Computed values

| formula | symmetry | case | method | remark | result |
|---|---|---|---|---|---|
| Ta3IrRh2 | P4/mmm, tetragonal | - | r²SCAN-L | - | density of states N(E) averaged over approximately EF ± 0.4 eV 0.771 states/eV per atom |
| Ga4Te2SeS | - | neutral Ga vacancy (site 5 of 8) in a sheet, 32-atom cell, from the pure elements | HSE06 | doubtful: it includes the strain energy of another functional's geometry | formation energy E_f 2.69 eV |
| FeAl6 | Cmcm | Ga substituting for Al (site 2 of 3), 1 in 24 | PET-OMat-S (machine-learned potential) | - | substitution energy E_sub 0.16 eV |
| RuRhNi2Al4 | P4/mmm | - | WC | - | density of states N(E) averaged over approximately EF ± 0.4 eV 0.445 states/eV per atom |
| SrSnF6 | R-3 | neutral F vacancy, 32-atom cell | HSE06 | doubtful: differences from other cells or methods may come from unequal k-meshes, smearings or other settings | largest single-site spin moment (m_max) 0.167 Bohr magnetons |
| SnZnSe2 | P63mc | - | SevenNet-l3i5+D3(BJ) (machine-learned potential) | without LO-TO splitting | highest Γ-point phonon frequency 240 cm-1 |
| Ca5Zn4Ga | P4/mmm, tetragonal | - | PBEsol | - | volume per atom 23.6 Å^3/atom |
| MgSc2Zn | P4/mmm, tetragonal | - | r²SCAN | - | volume per atom 20.9 Å^3/atom |
| BaSr2Pd2 | Cmc21 | - | r²SCAN+D3(BJ)-ATM | - | heat of formation -0.49 eV per atom |
| Y3Ag3Si2Ge | P-62m, hexagonal | (10-10) facet, thickness t = 12.1 Å | PBEsol | - | surface energy 1.66 J/m2 |
| Ba3Ca | P-6m2, hexagonal | (11-20) facet, thickness t = 8.4 Å | r²SCAN | doubtful: a label or description may not fit the structure that was computed | surface energy 0.33 J/m2 |
| Ca3Au2Zn9 | C2/m | neutral Zn vacancy (9-fold site), 28-atom cell, from the pure elements | PBEsol | - | formation energy E_f 0.83 eV |
| Mg5NiRh5P | P1, triclinic | two widely spaced dopants | mBEEF | doubtful: it includes the strain energy of another functional's geometry | binding energy Eb of the defect pair (negative for attraction) 0.114 eV |
| Ba3Se2Po | P-3m1, trigonal | neutral H in an interstitial position (H_i), cell size N_atoms = 24 | r²SCAN+D4 | doubtful: differences from other cells or methods may come from unequal k-meshes, smearings or other settings | largest single-site spin moment (m_max) 0.415 Bohr magnetons |
| PoHgSe2 | C2/m, monoclinic | atomically thin sheet, 4 ML | MGGAC | - | effective mass of electrons 0.30 m_0 |
| Rb4HCl2Br | P2/m, monoclinic | neutral missing Cl atom (v_Cl) (site 1 of 2), 32-atom cell, μi = μi(pure element) | PET-OMat-S (machine-learned potential) | - | formation energy E_f 4.56 eV |